slab model of the monoclinic ZrO2 (011) surface (P21/c, free-standing, 3 cation layers), without adsorbed species | r²SCAN+rVV10 (remark: not checked against measurements; the k-mesh can miss a band edge) | ionization potential (IP) at the face with the higher vacuum level: 7.10 eV | ionisation energy on the lower-vacuum-level side: 6.46 eV | electron affinity χ on the side with the higher vacuum level: 3.25 eV | EA (lower-vacuum-level face): 2.60 eV | theoretical band gap (counting any surface states): 3.86 eV
unsupported (112) nanosheet comprising 8 cationic layers of t-Hf0.5Zr0.5O2 (P42/nmc), planes indexed in a 3.6 × 3.6 × 5.2 Å lattice, alternating hafnium and zirconium planes, NH replacing oxygen at 3 site(s) per 37 Å² on each face | HSE06 on r²SCAN+rVV10 geometries (remark: not checked against measurements; sensitive to the arrangement of H; the k-mesh can miss a band edge) | ionisation potential averaged over the two faces: 5.19 eV | depth of the conduction band minimum below the vacuum level, averaged over both faces: 0.90 eV | theoretical band gap (counting any surface states): 4.29 eV
a free-standing (100) film of 4 cation layers cut from non-polar orthorhombic (Pbcn) HfO2, indexed on a 4.9 × 5.7 × 5.2 Å cell, bare | HSE06 on r²SCAN+rVV10 geometries (remark: this method missed its lab check; the k-mesh can miss a band edge) | bulk-referenced ionization potential (average of the two surfaces): 8.89 eV